First-principles data

crystal, space group, system, functional, result
Mo2GaC, R3m, "Mn substituting for Mo (site 1 of 2), 7.14% Mn", PBEsol, electronic density of states near the Fermi level (within about 0.4 eV) 0.545 states/eV per atom; spin polarization near the Fermi level 0.39 %; total magnetic moment per cell 2.613 μB; largest local spin magnetic moment μ_spin 2.136 μB
Nb4VC2N3, P3m1, "neutral Nb vacancy (site 4 of 4), 40-atom cell", r2SCAN+D3(BJ), electronic density of states near the Fermi level (within about 0.4 eV) 0.397 states/eV per atom
Y2Pt4InGa3, No. 115, "neutral vacancy on the platinum sublattice (site 3 of 3), supercell size: 30 atoms", PBEsol, electronic density of states near the Fermi level (within about 0.4 eV) 0.478 states/eV per atom
ScNiAl, No. 157, "germanium substituting for aluminum, 1 of 9 replaced", r2SCAN+SOC, electronic density of states near the Fermi level (within about 0.4 eV) 0.625 states/eV per atom
Ti3Nb2Al2C3, No. 160, "neutral vacancy on the carbon sublattice (site 1 of 3), supercell size: 40 atoms", PBEsol, electronic density of states near the Fermi level (within about 0.4 eV) 0.408 states/eV per atom
Pd7ZnAs2Te2, No. 139, "neutral tellurium-on-arsenic antisite, supercell size: 24 atoms", MS-B86bl, electronic density of states near the Fermi level (within about 0.4 eV) 0.399 states/eV per atom
HfNiAuAl, No. 164, -, HSE06, electronic density of states near the Fermi level (within about 0.4 eV) 0.328 states/eV per atom
Co2CuAl3, P4/mmm, "Cd substituting for Cu, 1 in 4", PBEsol, electronic density of states near the Fermi level (within about 0.4 eV) 0.450 states/eV per atom
TaPtCuZn, No. 216, "iron substituting for platinum, 1 of 8 replaced", PBEsol, electronic density of states near the Fermi level (within about 0.4 eV) 0.498 states/eV per atom
ScVSb, No. 62, -, HISS, electronic density of states near the Fermi level (within about 0.4 eV) 0.386 states/eV per atom
ScCu2AlGa2, No. 66, -, r2SCAN, electronic density of states near the Fermi level (within about 0.4 eV) 0.276 states/eV per atom
Ge3C2, No. 119, "indium substituting for germanium (site 1 of 4), In doping level: 8.33%", r2SCAN+SOC, electronic density of states near the Fermi level (within about 0.4 eV) 0.081 states/eV per atom